Simulation summary

crystal, space group, system, method, result
AlPdTa, "I4mm, No. 107", -, r2SCAN, density of states within about 0.2 eV of the Fermi energy 0.326 states/eV per atom; Fermi velocity averaged over the Fermi surface 5.060 10⁵ m/s; direction-averaged Drude plasma frequency 4.150 eV; free-carrier plasma energy in the ab plane 4.340 eV; c-axis unscreened plasma energy 3.743 eV; ρ × λ (directional average) 16.22 10⁻¹⁶ Ω m²
Al₃Au₂, "P-3m1, No. 164", lattice fixed to that of Pt₂Al₃, WC, density of states within about 0.2 eV of the Fermi energy 0.239 states/eV per atom
Zn₂Ag₄Si₂Se₃S₅, "P1, No. 1", +4.5% [100] uniaxial strain, PET-OMAD-S (machine-learned potential), ΔE vs. the undeformed cell 11.00 meV per atom; stress along the uniaxial loading direction (positive for tension) 3.646 GPa
Cu₆NbTi, "P4/mmm, No. 123", -, r²SCAN+rVV10, density of states within about 0.2 eV of the Fermi energy 0.509 states/eV per atom
Al₄V₄Nb₃Ta, "Pmm2, No. 25", -, PET-MAD-S 1.6 (machine-learned potential), cell volume per atom 16 Å^3/atom
chalcopyrite CuBS₂, -, +3% [001] uniaxial strain, PET-MAD-S 1.6+D3(BJ) (machine-learned potential), mean κ_lat (T = 300 K) 11.63 W/m·K; 300 K lattice thermal conductivity (LTC) transverse to the c axis 10.90 W/m·K; phonon thermal conductivity along the c-axis at 300 K 13.09 W/m·K; orientation-averaged phonon thermal conductivity at 300 K for isotopically pure material 11.80 W/m·K
BC8 Si, -, +3% [001] uniaxial strain, MACE-MPA-0 (machine-learned potential), lowest ω_opt(Γ) (< 0 if imaginary) 117.6 cm⁻¹
InIrZrMg, "F-43m, No. 216", "uniaxial [110] strain of +3%, laterally clamped", HSE06, calculated electronic band gap 1.0 eV